1. Y(OH)2Cl [P21/m]: HSE06 hybrid DFT calculated energy band gap 6.2 eV